At the r²SCAN level, Ti5Sn2P2 (Cmce) shows a worst-axis resistivity scaling figure of merit ρ0 × λ of 44.4 ×10⁻¹⁶ Ω m².

At the r²SCAN level, La5YAg4 (P4/mmm, #123) shows a dNN(La–Ag) of 3.27 Å and a dNN(La–Y) of 3.68 Å.

According to r²SCAN, Ag4Au8Ga (Pmm2, #25) has an imaginary part of the dielectric constant due to interband transitions at 0.5 eV of 184, an imaginary part of the dielectric constant due to interband transitions at 0.75 eV of 73, an imaginary part of the dielectric constant due to interband transitions at 1 eV of 39, an imaginary part of the dielectric constant due to interband transitions at 1.25 eV of 25, an imaginary part of the dielectric constant due to interband transitions at 1.5 eV of 14 and an imaginary part of the dielectric constant due to interband transitions at 2 eV of 4.9.

At the r²SCAN level, Ba8AuZn2 (C2/m, #12) shows a magnetic moment per atom of 0.05 μB per atom.